formula, symmetry, functional, volume [Å³ per atom]
Cu2Fe5S8, P-4m2, DFT-r2SCAN, 20